Compound  Case  Method  Remark  Charge state stable throughout the band gap of amorphous InGaZnO₄ [e]
missing O atom near the interface of amorphous HfO₂ with amorphous InGaZnO₄  in the amorphous HfO₂, 1.1 Å away from interface 1  DFT-r2SCAN  one site in one model; shallow levels aren't counted; a nearby site is lower; a lower state of another sort isn't counted; a lower structure may be missing  2
missing O atom near the interface of amorphous SiO₂ with amorphous InGaZnO₄  in the amorphous SiO₂, 5.6 Å away from interface 1  HISS  one site in one model; shallow levels aren't counted  2
an O vacancy with added H and F near the interface of amorphous Al2O3 on amorphous InGaZnO4  2.4 Å into the amorphous InGaZnO4 from interface 1  HISS  one site in one model; shallow levels aren't counted  2